Simulation summary

SCAN0 run on Ag2CrGaF8 (Cmmm, no. 65) finished: calculated maximum gap around the Fermi energy = 5.036 eV, calculated E_gap (HOMO-LUMO) = 5.036 eV, maximum atom-resolved spin moment = 2.877 μB